Simulation summary

Calculations on ordered HfSi1.25Ge0.75 [No. 8] with HSE06 yield a theoretical Eg of 0.00 eV.
With HSE06, we obtain for LiAgGa2Sn2Se8 [No. 44] a theoretical Eg of 0.91 eV.
With WC, we obtain for Hf3Ga2 [P4/mbm] (+3% biaxial strain in the (001) plane, other dimensions held) a theoretical Eg of 0.00 eV.
With revPBE0, we obtain for ordered In0.4Ga0.6As [No. 44] ((001) in-plane biaxial strain of +2%) a theoretical Eg of 1.11 eV. As measured, In0.4Ga0.6As (alloy, F-43m) has a band gap of 0.9 eV (polycrystal, direct, n-type, extrapolated to 0 K, optical absorption).
Calculations on B1 potassium hydride with HSE06 yield a theoretical Eg of 4.48 eV.
With r²SCANh, we obtain for Ga3AlTeSe3 [P3m1] a theoretical Eg of 1.54 eV.
Calculations on In2Ga2BN5 [No. 160] with HSE06 yield a theoretical Eg of 1.26 eV.
With revPBE0, we obtain for InAl5AsSb5 [No. 156] a theoretical Eg of 1.26 eV.
Calculations on U2Fe2Ga [No. 127] with LDA yield a theoretical Eg of 0.00 eV.
Calculations on vanadium dioxide (VO2) [No. 42] (using the TaO2 cell parameters) with r²SCAN yield a theoretical Eg of 0.00 eV. Experimentally, unstrained VO2 (monoclinic) has a band gap of 0.7 eV (semiconducting phase below 68 C).
Calculations on BaAg2ZnSi [No. 44] with HISS yield a theoretical Eg of 0.00 eV.
Calculations on NbSnPtTe6 [No. 146] ((0001) in-plane biaxial strain of +2%) with HSE06 yield a theoretical Eg of 0.00 eV.